Calculations on the etch step (*Ge)(*GeH)2Ge• + NF3(g) → (*Ge)(*GeH)2GeF + NF2(g) (the dangling bond taking F from NF3) on H-Ge(110) surface with each top Ge atom singly terminated (1.36 nm² cell) with transition-state theory on rev-vdW-DF2//r²SCAN+rVV10 (remark: r2SCAN+rVV10 missed its lab check on barriers; semilocal DFT tends to lower or remove radicals' barriers) yield a log10(r/s⁻¹) for barrier crossing per vacant site from the gas at 1 Torr and 25 °C of 3.7, a log10(r/s⁻¹) for barrier crossing per vacant site from the gas at 1 Torr and 250 °C of 3.5 and a log10(r/s⁻¹) for barrier crossing per vacant site from the gas at 1 Torr and 600 °C of 3.5.

Calculations on the reaction O-SiHMe2* + H2O → O-SiMe2(OH)* + H2 (co-reactant's ligand exchange; following O-H* + SiH2Me2 → O-SiHMe2* + H2; the grafted Si is bonded to one O of the surface) on α-cristobalite SiO2(101) with 4.9 single silanols per nm² (1.63 nm² cell) with transition-state theory on HSE06-D3(BJ)//r²SCAN+rVV10 with a CCSD(T) cluster correction (remark: r2SCAN+rVV10 missed its lab check on barriers) yield a log10(r/s⁻¹) per free site from the gas at 1 Torr and 100 °C of -14.2, a log10(r/s⁻¹) per free site from the gas at 1 Torr and 200 °C of -11.3, a log10(r/s⁻¹) per free site from the gas at 1 Torr and 300 °C of -9.3, a log10(r/s⁻¹) per free site from the gas at 1 Torr and 400 °C of -8.0, a log10 surface reaction rate constant (s⁻¹, from the adsorbed state, 100 °C) of -11.7 and a log10 surface reaction rate constant (s⁻¹, from the adsorbed state, 200 °C) of -7.2.

Calculations on the reaction CH3(g) + H* → CH4(g) (abstraction by a radical) at a surface Si atom on H-covered Si(111) (1.15 nm² cell) with transition-state theory on r²SCAN+rVV10 (remark: this method missed its lab check on barriers) yield a log10(rate/s⁻¹) per free site from the gas at 1 Torr, 400 °C of 3.9, a log10(rate/s⁻¹) per free site from the gas at 1 Torr, 600 °C of 4.0, a log10(rate/s⁻¹) per free site from the gas at 1 Torr, 800 °C of 4.2 and a log10(rate/s⁻¹) per free site from the gas at 1 Torr, 1000 °C of 4.3.

Calculations on the reaction O-SiH(NMe2)2* + H2O → O-SiH(NMe2)(OH)* + HNMe2 (co-reactant's ligand exchange; following O-H* + SiH(NMe2)3 → O-SiH(NMe2)2* + HNMe2; the grafted Si is bonded to one O of the surface) on hydroxylated α-Al2O3(0001), with 15.3 bridging OH per nm² (1.37 nm² cell) with transition-state theory on rev-vdW-DF2//r²SCAN+rVV10 (remark: r2SCAN+rVV10 missed its lab check on barriers; a higher saddle may lie on the way) yield a log10(r/s⁻¹) per free site from the gas at 1 Torr and 100 °C of -14.3, a log10(r/s⁻¹) per free site from the gas at 1 Torr and 200 °C of -10.9, a log10(r/s⁻¹) per free site from the gas at 1 Torr and 300 °C of -8.7, a log10(r/s⁻¹) per free site from the gas at 1 Torr and 400 °C of -7.1, a log10 surface reaction rate constant (s⁻¹, from the adsorbed state, 100 °C) of -12.2 and a log10 surface reaction rate constant (s⁻¹, from the adsorbed state, 200 °C) of -7.1.

Calculations on the etch step (*Si)SiCl3 + HCl(g) → *SiH + SiCl4(g) (HCl breaking the last Si-Si back bond; once the site has reacted with 2 HCl) on Si0.5Ge0.5(100)-(2×1), with one Cl on each dimer atom (at the Si that starts bonded to Cl at 2.04, Cl at 2.04, Cl at 2.04 and Si at 2.38 Å, whose 2.38 Å bond breaks, 1.22 nm² cell) with transition-state theory on r²SCAN+rVV10 (remark: this method missed its lab check on barriers; a higher saddle may lie on the way; a lower path may exist; includes the strain of a crowded layer; one random arrangement of the alloy) yield a log10(r/s⁻¹) for barrier crossing per vacant site from the gas at 1 Torr and 25 °C of -25.7, a log10(r/s⁻¹) for barrier crossing per vacant site from the gas at 1 Torr and 250 °C of -13.4, a log10(r/s⁻¹) for barrier crossing per vacant site from the gas at 1 Torr and 600 °C of -6.7, a log10 of the elementary-step rate constant in s⁻¹ from the adsorbed state at T = 25 °C of -19.3 and a log10 of the elementary-step rate constant in s⁻¹ from the adsorbed state at T = 250 °C of -6.1.

Calculations on the etch step (*N)2SiF2 + HCl(g) → (*N)SiClF2 + *NH (HCl breaking the Si-N back bond; once the site has reacted with 1 HF; the site also has a dative bond to *NH2) on β-phase Si3N4(0001) with mixed surface termination, 6.0 NH2 plus 6.0 NH per nm² (1.50 nm² cell) with transition-state theory on HSE06-D3(BJ)//r²SCAN+rVV10 (remark: r2SCAN+rVV10 missed its lab check on barriers; a higher saddle may lie on the way; a lower path may exist) yield a log10(rate/s⁻¹) per free site, from the gas at 1 Torr and 250 °C of -17.3, a log10(rate/s⁻¹) per free site, from the gas at 1 Torr and 600 °C of -9.5, a log10 k_ads→TS (s⁻¹) at 25 °C, adsorbed state as reactant of -37.7, a log10 k_ads→TS (s⁻¹) at 250 °C, adsorbed state as reactant of -16.2 and a log10 k_ads→TS (s⁻¹) at 600 °C, adsorbed state as reactant of -4.7.